{"formula": "Ga4GeS4", "sg": "Pa-3", "case": "temperature: 500", "xc": "r2SCAN+rVV10", "lattice thermal conductivity in its best direction at 500 K by the Boltzmann equation in r2SCAN [W/(m K)]": 5.01, "mean lattice thermal conductivity with one isotope of each element at 500 K by the Boltzmann equation in r2SCAN [W/(m K)]": 5.07, "share of the heat-carrying phonons' scattering that is by four-phonon collisions at 500 K by the Boltzmann equation in r2SCAN [%]": 6.5, "free path beyond which half of the heat is carried at 500 K by the Boltzmann equation in r2SCAN [nm]": 164.4, "lattice thermal conductivity along a at 500 K by the Boltzmann equation in r2SCAN [W/(m K)]": 5.01, "lattice thermal conductivity along b at 500 K by the Boltzmann equation in r2SCAN [W/(m K)]": 5.01}
{"formula": "Zn2GeSiP4", "sg": "I-4", "case": "temperature: 500", "xc": "r2SCAN", "lattice thermal conductivity in its best direction at 500 K by the Boltzmann equation in r2SCAN [W/(m K)]": 16.96, "mean lattice thermal conductivity with one isotope of each element at 500 K by the Boltzmann equation in r2SCAN [W/(m K)]": 17.12, "share of the heat-carrying phonons' scattering that is by four-phonon collisions at 500 K by the Boltzmann equation in r2SCAN [%]": 10.5, "free path beyond which half of the heat is carried at 500 K by the Boltzmann equation in r2SCAN [nm]": 321.7, "lattice thermal conductivity along a at 500 K by the Boltzmann equation in r2SCAN [W/(m K)]": 16.96, "lattice thermal conductivity along b at 500 K by the Boltzmann equation in r2SCAN [W/(m K)]": 16.96}
{"formula": "RhBO3", "sg": "R-3c", "case": "temperature: 500", "xc": "r2SCAN", "lattice thermal conductivity in its best direction at 500 K by the Boltzmann equation in r2SCAN [W/(m K)]": 34.97, "mean lattice thermal conductivity with one isotope of each element at 500 K by the Boltzmann equation in r2SCAN [W/(m K)]": 33.82, "share of the heat-carrying phonons' scattering that is by four-phonon collisions at 500 K by the Boltzmann equation in r2SCAN [%]": 5.0, "free path beyond which half of the heat is carried at 500 K by the Boltzmann equation in r2SCAN [nm]": 81.9, "lattice thermal conductivity along a at 500 K by the Boltzmann equation in r2SCAN [W/(m K)]": 34.97, "lattice thermal conductivity along b at 500 K by the Boltzmann equation in r2SCAN [W/(m K)]": 34.97}
{"formula": "MgCa3Te4", "sg": "R-3m", "case": "temperature: 500", "xc": "r2SCAN", "lattice thermal conductivity in its best direction at 500 K by the Boltzmann equation in r2SCAN [W/(m K)]": 2.13, "mean lattice thermal conductivity with one isotope of each element at 500 K by the Boltzmann equation in r2SCAN [W/(m K)]": 1.90, "share of the heat-carrying phonons' scattering that is by four-phonon collisions at 500 K by the Boltzmann equation in r2SCAN [%]": 18.2, "free path beyond which half of the heat is carried at 500 K by the Boltzmann equation in r2SCAN [nm]": 11.0, "lattice thermal conductivity along a at 500 K by the Boltzmann equation in r2SCAN [W/(m K)]": 1.77, "lattice thermal conductivity along b at 500 K by the Boltzmann equation in r2SCAN [W/(m K)]": 1.77}